Calculations on Rb2ZnO2 (space group I4/mmm) with DD-r²SCANH yield a calculated lowest direct band-gap energy E<sub>dir</sub> of 5.020 eV.